First-principles data

| compound | symmetry | method | formation energy [eV per atom] |
|---|---|---|---|
| Ta4Mo | R-3m, #166 | PET-OMat-S (machine-learned potential) | -0.1 |